Compound; Functional; Remark; Migration barrier of the Mo vacancy (along [1-10]) [eV]; Migration barrier of the Mo vacancy (along [33-1]) [eV]; Migration barrier of the Mo self-interstitial (along [1-10]) [eV]
Mo self-diffusion along the Σ19 (116)[1-10] symmetric tilt grain boundary in bcc Mo; r2SCAN meta-GGA; this method missed its lab check; 0.58; 2.11; 0.74